Task: estimate the r²SCAN result for AuLi2Sb (F-43m).
Answer: permittivity at 633 nm (ε1) 9.1 and permittivity at 633 nm (ε2) 13

Q: What does r²SCAN give for NiHfSi2 (Immm)?
A: The permittivity at 633 nm (ε1) is 6.6 and the permittivity at 633 nm (ε2) is 18.